Calculated properties

| Formula | Space group | Case | Method | Result |
|---|---|---|---|---|
| GaMoNbSc | P4mm | biaxially strained by +1% in the (110) plane | HISS | density of states within about 0.2 eV of the Fermi energy 0.414 states/eV per atom; mean Fermi speed 4.631 10⁵ m/s; E(ε) − E(0) 0.750 meV atom⁻¹; average of the two in-plane principal stresses (tension taken as positive) 1.174 GPa |
| Zr3C2 | R-3c | - | DFT-PBEsol | density of states within about 0.2 eV of the Fermi energy 0.568 states/eV per atom; Hill shear modulus 83.04 GPa; E_Hill 216.7 GPa; C11 285.2 GPa; C12 158.7 GPa; C13 110.3 GPa |
| Ga3ZnY | I4mm | - | AM05 | density of states within about 0.2 eV of the Fermi energy 0.203 states/eV per atom |
| InNbTa | I4mm | - | WC | density of states within about 0.2 eV of the Fermi energy 0.750 states/eV per atom; mean Fermi speed 3.664 10⁵ m/s |
| NbAg3 | P4/nmm | - | hybrid DFT (HSE06) | density of states within about 0.2 eV of the Fermi energy 0.433 states/eV per atom |
| AlB3P4 | R3m | - | DFT-PBEsol | density of states within about 0.2 eV of the Fermi energy 0.124 states/eV per atom; Hill shear modulus 74.80 GPa; E_Hill 187.0 GPa; C11 221.0 GPa; C12 28.87 GPa; C13 86.02 GPa |
| NiRuTaW | Pmmm | - | optPBE-vdW | density of states within about 0.2 eV of the Fermi energy 0.747 states/eV per atom; mean Fermi speed 4.785 10⁵ m/s |
| PtNb | P2/m | - | HISS | density of states within about 0.2 eV of the Fermi energy 0.320 states/eV per atom |
| Cu3Au-type Ir3Nb | - | - | rev-vdW-DF2 | density of states within about 0.2 eV of the Fermi energy 0.409 states/eV per atom; mean Fermi speed 5.999 10⁵ m/s |
| Al2Pd | Fm-3m | - | DFT (r2SCAN) | density of states within about 0.2 eV of the Fermi energy 0.367 states/eV per atom; mean Fermi speed 11.09 10⁵ m/s |
| Al4InN2As3 | I-4m2 | - | hybrid DFT (HSE06) | density of states within about 0.2 eV of the Fermi energy 0.071 states/eV per atom |
| Au2Cu2Mo | P-3m1 | - | hybrid DFT (HSE06) | density of states within about 0.2 eV of the Fermi energy 0.448 states/eV per atom |
| ordered Mo0.5W0.5GeSi | C2/m | - | hybrid DFT (HSE06) | density of states within about 0.2 eV of the Fermi energy 0.064 states/eV per atom |
| 1T-niobium diselenide | - | - | GFN1-xTB (tight binding) | density of states within about 0.2 eV of the Fermi energy 1.212 states/eV per atom; mean Fermi speed 2.047 10⁵ m/s |
| CsCl-type RuV | - | +4.5% [111] uniaxial strain, lateral dimensions fixed | DFT (r2SCAN) | density of states within about 0.2 eV of the Fermi energy 1.668 states/eV per atom; mean Fermi speed 2.928 10⁵ m/s; E(ε) − E(0) 30.69 meV atom⁻¹; uniaxial stress (+ tensile, − compressive) 15.24 GPa |
| Ni6VTa | Cmmm | [100] axis strained uniaxially by +1% | DFT (LDA) | density of states within about 0.2 eV of the Fermi energy 0.561 states/eV per atom |
| SnZn2Hf3 | P4/mmm | - | DFT (LDA) | density of states within about 0.2 eV of the Fermi energy 0.679 states/eV per atom |
| PdTiGe | P-62m | [11-20] axis strained uniaxially by -1% | N12 | density of states within about 0.2 eV of the Fermi energy 0.520 states/eV per atom; E(ε) − E(0) 0.955 meV atom⁻¹; uniaxial stress (+ tensile, − compressive) -1.680 GPa |
| ZrAl2Ga | I4/mmm | on the lattice of ZrAl2Si | MS2 | density of states within about 0.2 eV of the Fermi energy 0.287 states/eV per atom; mean Fermi speed 7.090 10⁵ m/s |
| AlIr2Sr2Si | P4mm | biaxially strained by -1.5% in the (001) plane | vdW-DF-cx | density of states within about 0.2 eV of the Fermi energy 0.505 states/eV per atom; E(ε) − E(0) 6.210 meV atom⁻¹; average of the two in-plane principal stresses (tension taken as positive) -2.852 GPa |
| SrLa2YRu | P4/mmm | - | DFT (r2SCAN) | density of states within about 0.2 eV of the Fermi energy 0.939 states/eV per atom; directionally averaged bare plasma frequency 2.852 eV; basal-plane Drude plasma energy ħω_p 3.007 eV; c-axis Drude plasma frequency 2.512 eV; directionally averaged resistivity–mean free path product 22.65 10⁻¹⁶ Ω m²; product of resistivity and electron mean free path in the ab plane 20.96 10⁻¹⁶ Ω m² |
| Al4LaY | F-43m | - | DFT (r2SCAN) | density of states within about 0.2 eV of the Fermi energy 0.625 states/eV per atom |
| NiAuSn | I4/mmm | -1.5% uniaxial strain along [100] | DFT (r2SCAN) | density of states within about 0.2 eV of the Fermi energy 0.634 states/eV per atom; E(ε) − E(0) 1.243 meV atom⁻¹; uniaxial stress (+ tensile, − compressive) -1.487 GPa |
| AlCuCoHf | Pmm2 | keeping the TiCoCuAl lattice | SOGGA | density of states within about 0.2 eV of the Fermi energy 0.588 states/eV per atom; mean Fermi speed 4.112 10⁵ m/s |